Calculated properties

Ge4Ir3La2Rh (P-4m2) (at 5 GPa) was studied in rSCAN, where its D(E) averaged from about 0.2 eV below to about 0.2 eV above E_F equals 0.525 states/eV per atom.
Ge2Hg2STe3 (P4/mmm) was studied in vdW-DF2, where its D(E) averaged from about 0.2 eV below to about 0.2 eV above E_F equals 0.448 states/eV per atom.